Calculated properties

Calculations on a F(O) center in Ba3BiNaO6 [R-3c] (on 1 of 24 sublattice sites) with DFT (PBEsol) yield a net spin moment of the cell of 1 μB and a largest spin moment on one atom of 0.167 μB.